formula	space group	case	method	result
PdZr2	I4/mcm	-	BEEF-vdW	electronic DOS in a window of about ±0.2 eV centered on the Fermi energy 1.258 states/eV per atom
Sc6Al2CN	Fm-3m	-1.2% uniaxial strain along [111]	DFT (r2SCAN)	electronic DOS in a window of about ±0.2 eV centered on the Fermi energy 0.314 states/eV per atom; strain energy E$_s$ 1.721 meV per atom; uniaxial stress (+ tensile, − compressive) -2.628 GPa
HfSnSe3Te	P3m1	-	DFT (r2SCAN)	electronic DOS in a window of about ±0.2 eV centered on the Fermi energy 0.097 states/eV per atom
Cu$_3$Ru$_2$	I4/mmm	-	PBEsol+SOC	electronic DOS in a window of about ±0.2 eV centered on the Fermi energy 1.022 states/eV per atom